Computed values

monoclinic Ag1 Au2 Pd3 Sn8 [Pm, monoclinic] / r2SCAN / cell volume per atom: 22.5 A^3/atom
TiIr2Al [Fm-3m] / r2SCAN / density ρ: 13.35 g/cm³ / nearest-neighbor distance averaged over all atoms: 2.647 Å / unit-cell edge length a: 6.114 Å / average Ir-site bond length (8 nearest neighbors): 2.647 Å